First-principles data

Nb0.6Sc0.4O2.1/4H-SiC heterojunction by dielectric-dependent PBE0 (remark: a learned potential made the glass) => calculated electronic band gap of the insulating layer 5.300 eV
TaN(10-10) (P-6m2)/Ca4P2O(001) stack by r2SCAN+rVV10 => shortest nearest-neighbour distance across the interface 2.43 angstrom, interface dipole Δ 2.78 eV